Formula, Space group, System, Method, Remark, Result, measured
(110)-oriented rocksalt TiN surface, "Fm-3m, #225", 5.9 Å thick film, PBEsol, -, electronic density of states near the Fermi level (within about 0.2 eV) 0.490 states/eV per atom, -
Ag, -, "(111) surface slab, ca. 9 Å thick", r²SCAN, -, electronic density of states near the Fermi level (within about 0.2 eV) 0.296 states/eV per atom, -
TiNbMo₂ intermetallic, "Imm2, #44", "(010) surface, 4.5 Å thick film", r²SCAN, -, electronic density of states near the Fermi level (within about 0.2 eV) 1.306 states/eV per atom, -
titanium iron boride TiFeB₂, "Pmn2₁, #31", "(100) surface, 4.5 Å thick film", r²SCAN, not the ground state, electronic density of states near the Fermi level (within about 0.2 eV) 0.512 states/eV per atom; spin polarization near the Fermi level 17.99 %; maximum local spin moment 2.185 μB, -
tantalum vanadium phosphide TaVP₂, "Imm2, #44", -, r²SCAN, doubtful, electronic density of states near the Fermi level (within about 0.2 eV) 0.212 states/eV per atom, -
(111)-oriented L12 AlCu₃ surface, -, 8.5 Å thick film, PBE, doubtful, electronic density of states near the Fermi level (within about 0.2 eV) 0.385 states/eV per atom, -
lanthanum osmium silicide LaOs₂Si₂, "I4/mmm, #139", "(100) surface, 8.4 Å thick film", r2SCAN+rVV10, -, electronic density of states near the Fermi level (within about 0.2 eV) 0.825 states/eV per atom, -
delta1-MoN, -, -, r²SCAN, -, electronic density of states near the Fermi level (within about 0.2 eV) 0.517 states/eV per atom; average v_F 6.587 10⁵ m/s, -
calcium nickel arsenide CaNi₂As₂, "I4/mmm, #139", "(100) surface, 8.2 Å thick film", PBE, -, electronic density of states near the Fermi level (within about 0.2 eV) 0.607 states/eV per atom, -
(11-20)-oriented C1 Ge1 Si2 surface, "R3m, #160", 6.9 Å thick film, PBE, -, electronic density of states near the Fermi level (within about 0.2 eV) 0.281 states/eV per atom, -
NiFe, -, "(110) film, about 9 Å thick ({100} on the underlying cubic axes), with Ru for the outermost Fe", PW91, doubtful, electronic density of states near the Fermi level (within about 0.2 eV) 1.132 states/eV per atom; spin polarization near the Fermi level -15.02 %, -
tungsten phosphide WP₂, "C2/m, #12", "(100) surface, 11.1 Å thick film", PBE, -, electronic density of states near the Fermi level (within about 0.2 eV) 0.428 states/eV per atom, -
FePd intermetallic, "R-3m, #166", -, LDA, -, electronic density of states near the Fermi level (within about 0.2 eV) 0.962 states/eV per atom; average v_F 3.568 10⁵ m/s; spin polarization near the Fermi level -70.37 %; maximum local spin moment 2.953 μB, "FePd (CuAuI type, P4/mmm): ordered moment = 2.85 μB (for Fe)"
RhPtO4, Cmmm, "(010) surface, 12.8 Å film", PBE, -, electronic density of states near the Fermi level (within about 0.2 eV) 0.609 states/eV per atom, -
B2 NiAl, Pm-3m, "(110) surface, 4.0 Å film", PBEsol, -, electronic density of states near the Fermi level (within about 0.2 eV) 0.755 states/eV per atom, -
(0001)-oriented F1 O1 Ti1 surface, "R-3m, #166", 11.5 Å thick film, PBEsol, -, electronic density of states near the Fermi level (within about 0.2 eV) 0.717 states/eV per atom; spin polarization near the Fermi level 95.40 %; maximum local spin moment 0.940 μB, -
silver iron arsenide AgFeAs, "P4/nmm, #129", "(001) surface, 6.1 Å thick film", PBE, doubtful, electronic density of states near the Fermi level (within about 0.2 eV) 0.562 states/eV per atom, -
(010)-oriented Ge2 Si2 V1 W1 surface, "Cmmm, #65", 16.1 Å thick film, WC, -, electronic density of states near the Fermi level (within about 0.2 eV) 0.491 states/eV per atom, -
Ca₂GaSn intermetallic, "Amm2, #38", "(010) surface, 4.5 Å thick film", PBEsol, -, electronic density of states near the Fermi level (within about 0.2 eV) 0.653 states/eV per atom, -
CdI2-type PtSe₂, -, -, LDA (VWN), -, electronic density of states near the Fermi level (within about 0.2 eV) 0.259 states/eV per atom, -
NiSn intermetallic, "Pnma, #62", "(100) surface, 8.8 Å thick film", r2SCAN+rVV10, doubtful, electronic density of states near the Fermi level (within about 0.2 eV) 0.703 states/eV per atom, -
iridium silicide IrSi, -, "(100) surface slab, thickness ≈ 8 Å, C substituted for the outermost Si", optB86b-vdW, doubtful, electronic density of states near the Fermi level (within about 0.2 eV) 0.414 states/eV per atom, -
C14 SrMg2, P63/mmc, "(10-10) surface, 5.6 Å film", PBEsol, -, electronic density of states near the Fermi level (within about 0.2 eV) 0.862 states/eV per atom, -
TiNbRu₂ intermetallic, "P4/mmm, #123", "(110) surface, 8.7 Å thick film", LDA, doubtful, electronic density of states near the Fermi level (within about 0.2 eV) 0.791 states/eV per atom, -
(010)-oriented B27 TiSi surface, -, 3.6 Å thick film, PBEsol, -, electronic density of states near the Fermi level (within about 0.2 eV) 0.868 states/eV per atom, -
CoNi2Si6, Immm, "(110) surface, 9.3 Å film", PBEsol, doubtful, electronic density of states near the Fermi level (within about 0.2 eV) 0.174 states/eV per atom, -
TaTiRu2, P4/mmm, "(110) surface, 6.5 Å film", PW91, doubtful, electronic density of states near the Fermi level (within about 0.2 eV) 0.761 states/eV per atom, -
NbW2Mo, Cmm2, "(010) surface, 9.0 Å film", PBEsol, -, electronic density of states near the Fermi level (within about 0.2 eV) 0.777 states/eV per atom, -
CoFe intermetallic, -, "(100) surface slab, ca. 8 Å thick", PBE, -, electronic density of states near the Fermi level (within about 0.2 eV) 1.058 states/eV per atom; maximum local spin moment 2.900 μB, -
Ta2NbN3, Imm2, "(010) surface, 13.5 Å film", PBEsol, -, electronic density of states near the Fermi level (within about 0.2 eV) 0.366 states/eV per atom, -
Ti₂MoAl intermetallic, "Fm-3m, #225", "(110) surface, 4.4 Å thick film", LDA, -, electronic density of states near the Fermi level (within about 0.2 eV) 1.596 states/eV per atom, -
scandium tantalum gallium arsenide Sc₂Ta₂GaAs, "F222, #22", "(110) surface, 11.4 Å thick film", PBE, -, electronic density of states near the Fermi level (within about 0.2 eV) 0.608 states/eV per atom, -